Calculated properties

r2SCAN+rVV10 gives the V_H⁰ defect in CH3CsN2O in No. 19 (Wyckoff position 4a at (0.16, 0.23, 0.44), H-rich limit) a defect formation enthalpy ΔH_f of 2.06 eV.
DFT (r2SCAN) predicts that the (001) face of Pt5Ni in No. 123 (Pt-terminated, with Pt, Pt and Ni beneath) has a workfunction of 5.77 eV.
r2SCAN+rVV10 with HSE06 band edges predicts that the As_In defect in CuAu-type In0.5Ga0.5As (remark: further charges may be stable) has a no. of unpaired e⁻ (charge +2) of 0.00, a no. of unpaired e⁻ (charge +1) of 1 and a no. of unpaired e⁻ (charge 0) of 0.00.
r2SCAN with HSE06 band edges gives C on P's site in IrSbP in P21/c (in the growth that favours it most) (remark: further charges may be stable) a formation energy ΔE_f with the Fermi level at the center of the bandgap of 2.66 eV.